Compound, Case, Method, Remark, ¹⁷O isotropic hfcc [MHz], ¹⁷O HFC tensor principal value of least magnitude [MHz], Intermediate-magnitude principal value of the ¹⁷O hyperfine tensor [MHz], Principal ¹⁷O hyperfine coupling constant of largest magnitude [MHz]
amorphous InGaZnO4 of low density (5.24 g/cm³), "O atom (neighbours Ga at 1.89 Å (which has 3 O), Zn at 1.99 Å (4 O), In at 2.16 Å (6 O), In at 2.39 Å (5 O); 3.27 Å from the defect) at an O vacancy (charge +1; the missing O was bonded to 1 In, 1 Ga and 1 Zn; nearest metals Ga at 1.7 Å, In at 2.2 Å, Zn at 3.0 Å, Zn at 3.4 Å and Zn at 3.8 Å)", r2SCAN, not checked against measurements; a learned potential made the glass; this form is never the stable one in HSE06, -29.0, -18.1, -18.2, -50.7